YScGa (P4/nmm) / HSEsol / calculated band gap: 0.00 eV